Calculations on Sc3BSn in Pm-3m (on the lattice of Sc3BPb) with PBE yield an average nearest-neighbor distance of 2.537 Å and a mean distance d<sub>avg</sub> of the 12 nearest atoms from the Sn site of 3.314 Å.